DFT results

## thulium orthovanadate (001) (I4_1/a, No. 88), 5.5 Å thick layer
HSE results
largest spin moment on one atom: 1.953 μB